Task: estimate the DFT-PBEsol result for triclinic BaAg₂SnTe₃Se in P1, no. 1.
Answer: density 6.208 g/cm³, mean distance to the nearest neighbour 2.749 Å, lattice constant a 6.762 Å, lattice constant b 6.898 Å, lattice constant c 6.964 Å and mean distance from Te to its 2 nearest neighbours 2.752 Å

Task: estimate the DFT-r2SCAN result for monoclinic Zr₄Co₃NiSi₄ in Pm, no. 6.
Answer: density 6.718 g/cm³, mean distance to the nearest neighbour 2.459 Å, lattice constant a 6.464 Å, lattice constant b 3.822 Å, lattice constant c 7.131 Å and β of the conventional cell 90.17 °

Q: What does DFT-r2SCAN give for orthorhombic V₂Ni₃PtSi₆ in Fmm2, no. 42?
A: The density is 6.358 g/cm³, the mean distance to the nearest neighbour is 2.354 Å, the lattice constant a is 7.708 Å, the lattice constant b is 7.780 Å, the lattice constant c is 11.18 Å and the mean distance from Ni to its 8 nearest neighbours is 2.359 Å.

Task: estimate the DFT-PBEsol result for tetragonal Mg₁₂Zn₂AlGa in P4/mmm, no. 123.
Answer: density 2.693 g/cm³, mean distance to the nearest neighbour 3.038 Å, lattice constant a 6.087 Å, lattice constant c 8.637 Å, mean distance from Al to its 12 nearest neighbours 3.056 Å and mean distance from Ga to its 12 nearest neighbours 3.053 Å